DFT results

According to r2SCAN+rVV10, the etch step (*P)2(*PH)GaBr → the surface without it + GaBr(g) (GaBr leaving; once the site has reacted with 1 HBr) on pristine GaP(110) surface (lateral cell area of 1.25 nm²) (remark: a structure isn't fully relaxed; it's only for a move to another site; its electronic state is in doubt; the saddle may be that of another motion) has a length of the shortest of 3 scissile Ga-P bonds in the transition-state geometry of 2.94 Å, a Ga–P separation at the saddle point (longest of 3 bonds broken in the reaction) of 5.17 Å and a lower bound on the imaginary frequency of the transition state of 182 cm^-1.